## TaMnRu2 (Fm-3m)
r2SCAN results
mean Bader atomic volume of tantalum: 13.0 Å3
mean Bader atomic volume of manganese: 10.6 Å3
mean Bader atomic volume of ruthenium: 17.7 Å3

## Y3In3Al (C2/m)
r2SCAN results
mean Bader atomic volume of yttrium: 18.8 Å3
mean Bader atomic volume of indium: 35.0 Å3
mean Bader atomic volume of aluminum: 21.4 Å3

## MnNi4 (Immm)
r2SCAN results
mean Bader atomic volume of manganese: 10.5 Å3
mean Bader atomic volume of nickel: 11.3 Å3

## Ce(TeO3)2 (P2_1/c)
r2SCAN results
mean Bader atomic volume of cerium: 15.4 Å3
mean Bader atomic volume of tellurium: 18.2 Å3
mean Bader atomic volume of oxygen: 14.6 Å3

## K2TiMo3O12 (R-3m)
r2SCAN results
mean Bader atomic volume of potassium: 23.8 Å3
mean Bader atomic volume of titanium: 6.7 Å3
mean Bader atomic volume of molybdenum: 8.4 Å3
mean Bader atomic volume of oxygen: 15.2 Å3

## Pd3Ge (Pnma)
r2SCAN results
mean Bader atomic volume of palladium: 16.1 Å3
mean Bader atomic volume of germanium: 12.2 Å3

## SrGe5 (Imma)
r2SCAN results
mean Bader atomic volume of strontium: 20.0 Å3
mean Bader atomic volume of germanium: 22.8 Å3

## In7Ga2Sn2 (C2/m)
r2SCAN results
mean Bader atomic volume of indium: 25.9 Å3
mean Bader atomic volume of gallium: 21.8 Å3
mean Bader atomic volume of tin: 27.5 Å3

## Sc2In2S (R-3m)
r2SCAN results
mean Bader atomic volume of scandium: 12.2 Å3
mean Bader atomic volume of indium: 32.4 Å3
mean Bader atomic volume of sulfur: 23.7 Å3

## C22H28N2O6 (P-1)
r2SCAN+rVV10 results
mean Bader atomic volume of carbon: 10.2 Å3
mean Bader atomic volume of hydrogen: 5.4 Å3
mean Bader atomic volume of oxygen: 15.9 Å3
mean Bader atomic volume of nitrogen: 12.9 Å3

## Ba2YPt4Sn3 (P-4m2)
r2SCAN results
mean Bader atomic volume of barium: 26.0 Å3
mean Bader atomic volume of yttrium: 16.5 Å3
mean Bader atomic volume of platinum: 28.5 Å3
mean Bader atomic volume of tin: 22.4 Å3

## C3H6ClN3 (P2_1/c)
r2SCAN+rVV10 results
mean Bader atomic volume of carbon: 10.3 Å3
mean Bader atomic volume of hydrogen: 4.3 Å3
mean Bader atomic volume of nitrogen: 13.3 Å3
mean Bader atomic volume of chlorine: 35.5 Å3

## ScPd12Bi3 (P4/mmm)
r2SCAN results
mean Bader atomic volume of scandium: 10.0 Å3
mean Bader atomic volume of palladium: 16.9 Å3
mean Bader atomic volume of bismuth: 18.7 Å3

## RbBa2PtO4 (I4/mmm)
r2SCAN results
mean Bader atomic volume of rubidium: 21.4 Å3
mean Bader atomic volume of barium: 23.9 Å3
mean Bader atomic volume of platinum: 19.9 Å3
mean Bader atomic volume of oxygen: 14.3 Å3

## Ca2Rh3In (R-3m)
r2SCAN results
mean Bader atomic volume of calcium: 13.4 Å3
mean Bader atomic volume of rhodium: 22.8 Å3
mean Bader atomic volume of indium: 19.6 Å3

## Sr12Zn6Al (Im-3)
r2SCAN results
mean Bader atomic volume of strontium: 27.7 Å3
mean Bader atomic volume of zinc: 44.7 Å3
mean Bader atomic volume of aluminum: 77.3 Å3

## SrMg4In4 (P42/nmc)
r2SCAN results
mean Bader atomic volume of strontium: 23.8 Å3
mean Bader atomic volume of magnesium: 9.1 Å3
mean Bader atomic volume of indium: 44.9 Å3

## V3W3Cr (P-1)
r2SCAN results
mean Bader atomic volume of vanadium: 11.2 Å3
mean Bader atomic volume of tungsten: 17.7 Å3
mean Bader atomic volume of chromium: 12.3 Å3

## Ba2PdAu (P2_1/m)
r2SCAN results
mean Bader atomic volume of barium: 29.9 Å3
mean Bader atomic volume of palladium: 33.9 Å3
mean Bader atomic volume of gold: 35.6 Å3

## Ba2RhZnN (P2_1/m)
r2SCAN+rVV10 results
mean Bader atomic volume of barium: 28.6 Å3
mean Bader atomic volume of rhodium: 26.2 Å3
mean Bader atomic volume of zinc: 28.3 Å3
mean Bader atomic volume of nitrogen: 17.2 Å3

## Ca8Rh2Pd (Cm)
r2SCAN results
mean Bader atomic volume of calcium: 19.6 Å3
mean Bader atomic volume of rhodium: 58.7 Å3
mean Bader atomic volume of palladium: 52.5 Å3

## ZrNiB4 (Pbam)
r2SCAN results
mean Bader atomic volume of zirconium: 11.5 Å3
mean Bader atomic volume of nickel: 9.4 Å3
mean Bader atomic volume of boron: 8.1 Å3

## Ba4Pd (C2/c)
r2SCAN+rVV10 results
mean Bader atomic volume of barium: 55.6 Å3
mean Bader atomic volume of palladium: 45.0 Å3

## Sc3Ru3Sn2Si (P-62m)
r2SCAN results
mean Bader atomic volume of scandium: 10.7 Å3
mean Bader atomic volume of ruthenium: 21.1 Å3
mean Bader atomic volume of tin: 25.3 Å3
mean Bader atomic volume of silicon: 11.7 Å3

## Ca11Mn2N10 (Cm)
r2SCAN results
mean Bader atomic volume of calcium: 14.1 Å3
mean Bader atomic volume of manganese: 17.2 Å3
mean Bader atomic volume of nitrogen: 21.4 Å3

## UMoB4 (Pbam)
r2SCAN results
mean Bader atomic volume of uranium: 17.2 Å3
mean Bader atomic volume of molybdenum: 12.7 Å3
mean Bader atomic volume of boron: 8.3 Å3

## Na2In2SnSe6 (C2/m)
r2SCAN+rVV10 results
mean Bader atomic volume of sodium: 9.7 Å3
mean Bader atomic volume of indium: 16.5 Å3
mean Bader atomic volume of tin: 16.6 Å3
mean Bader atomic volume of selenium: 35.0 Å3

## NaLuPd6O8 (Pm-3)
r2SCAN results
mean Bader atomic volume of sodium: 8.0 Å3
mean Bader atomic volume of lutetium: 11.3 Å3
mean Bader atomic volume of palladium: 14.5 Å3
mean Bader atomic volume of oxygen: 10.4 Å3

## Heusler Ni2MnGe (Fm-3m)
r2SCAN results
mean Bader atomic volume of nickel: 11.8 Å3
mean Bader atomic volume of manganese: 10.2 Å3
mean Bader atomic volume of germanium: 14.1 Å3

## RbSeO3F (Pnma)
r2SCAN results
mean Bader atomic volume of rubidium: 26.3 Å3
mean Bader atomic volume of selenium: 8.7 Å3
mean Bader atomic volume of oxygen: 18.4 Å3
mean Bader atomic volume of fluorine: 16.2 Å3

## manganese mononitride (MnN) (F-43m)
r2SCAN results
mean Bader atomic volume of manganese: 9.5 Å3
mean Bader atomic volume of nitrogen: 12.4 Å3

## K3Co2F7 (C2)
r2SCAN+U results
mean Bader atomic volume of potassium: 18.6 Å3
mean Bader atomic volume of cobalt: 8.8 Å3
mean Bader atomic volume of fluorine: 14.3 Å3